DFT results

Within PET-OMat-S (machine-learned potential), CuCd2ZnO4 (space group P3m1, No. 156) is found to have an atomic volume of 14.4 A^3/atom.
HfSiC2 (space group P63mc, No. 186) was studied in r2SCAN+rVV10, where its atomic volume equals 13.0 A^3/atom.
Within DFT (LDA), PdMoTe4 (space group P-3m1) is found to have an atomic volume of 24.5 A^3/atom.
RuMoSi4 (space group P4/mmm) was studied in SevenNet-0 (machine-learned potential), where its atomic volume equals 15.0 A^3/atom.
Within DFT (LDA), NbP (space group Fm-3m, No. 225) is found to have an atomic volume of 15.6 A^3/atom.
cubic perovskite CsCdF3 (space group Pm-3m, No. 221) ((111) plane strained biaxially by +3%) was studied in DFT-PBE, where its atomic volume equals 19.5 A^3/atom.
Cu2Pt (space group Immm, No. 71) was studied in PET-OMat-S (machine-learned potential), where its atomic volume equals 13.2 A^3/atom.
Mg3Cd3Zn2S8 (space group C2/m, No. 12) was studied in DFT-PBE, where its atomic volume equals 18.7 A^3/atom.